DFT results

DFT-r2SCAN predicts that WPbBa2O6 [R-3] has a density of 7.83 g/cm3, an E_hull (compound itself excluded from the hull) of 63 meV per atom and an E_coh of 5.74 eV/atom.
r²SCAN+rVV10 predicts that Rb2HgTe2 [C2/m] has a density of 4.63 g/cm3, an E_hull (compound itself excluded from the hull) of 54 meV per atom and an E_coh of 2.33 eV/atom.